Crystal  Symmetry  Method  Remark  Calculated Eg [eV]
Er₂MgCdGa₆  Imm2  DFT (r2SCAN)  4f levels left out  0.00
Rb₂PbGeBr₆  Pc  hybrid DFT (HSE06)  -  2.86